rev-vdW-DF2 gives the reaction cyclo[CH2CH2CH2CH2CH2CH2]* → cyclo[CH2CH2CH2CH2CH2CH]* + H* on Ru(0001) a breaking C-H bond distance at the TS of 1.64 Å, an absolute value of the transition-state imaginary frequency, frozen slab of 882 1/cm, a Q_ads^TS (Bader, net) of -0.12 e and a ZPE difference between transition state and initial state of -0.15 eV.

rev-vdW-DF2 gives the CH₃CH* + O* → CH₃C* + OH* step on the (110) surface of Mo a breaking C-H bond distance at the TS of 1.54 Å, a hydrogen-oxygen distance in the activated complex (bond being formed) of 1.22 Å, an absolute value of the transition-state imaginary frequency, frozen slab of 1413 1/cm, a Q_ads^TS (Bader, net) of -1.63 e and a ZPE difference between transition state and initial state of -0.11 eV.